DFT results

## Sc5Pd6Ga (No. 71)
r2SCAN results
absorptive part of the interband relative permittivity at 3 eV: 6.2
absorptive part of the interband relative permittivity at 5 eV: 14

## Hf3Cu2In3 (No. 189)
r2SCAN results
absorptive part of the interband relative permittivity at 0.5 eV: 59
absorptive part of the interband relative permittivity at 0.75 eV: 24
absorptive part of the interband relative permittivity at 1 eV: 25
absorptive part of the interband relative permittivity at 1.25 eV: 34
absorptive part of the interband relative permittivity at 1.5 eV: 38
absorptive part of the interband relative permittivity at 2 eV: 22

## Hf5In2 (No. 12)
r2SCAN results
absorptive part of the interband relative permittivity at 0.5 eV: 80
absorptive part of the interband relative permittivity at 0.75 eV: 39
absorptive part of the interband relative permittivity at 1 eV: 32
absorptive part of the interband relative permittivity at 1.25 eV: 28
absorptive part of the interband relative permittivity at 1.5 eV: 27
absorptive part of the interband relative permittivity at 2 eV: 20

## Ni5CuAl6 (Cmmm)
r2SCAN results
absorptive part of the interband relative permittivity at 3 eV: 13
absorptive part of the interband relative permittivity at 5 eV: 9.3

## Ca6Pt5Ag (No. 65)
r2SCAN results
absorptive part of the interband relative permittivity at 3 eV: 5.7
absorptive part of the interband relative permittivity at 5 eV: 4.2

## NiPtSb4 (P2/m)
r2SCAN results
absorptive part of the interband relative permittivity at 3 eV: 19
absorptive part of the interband relative permittivity at 5 eV: 7.3

## CaPd2Sb (Pnma)
r2SCAN results
absorptive part of the interband relative permittivity at 0.5 eV: 16
absorptive part of the interband relative permittivity at 0.75 eV: 21
absorptive part of the interband relative permittivity at 1 eV: 20
absorptive part of the interband relative permittivity at 1.25 eV: 17
absorptive part of the interband relative permittivity at 1.5 eV: 17
absorptive part of the interband relative permittivity at 2 eV: 19

## Zr3IrZn2 (No. 164)
r2SCAN results
absorptive part of the interband relative permittivity at 0.5 eV: 49
absorptive part of the interband relative permittivity at 0.75 eV: 55
absorptive part of the interband relative permittivity at 1 eV: 42
absorptive part of the interband relative permittivity at 1.25 eV: 32
absorptive part of the interband relative permittivity at 1.5 eV: 28
absorptive part of the interband relative permittivity at 2 eV: 21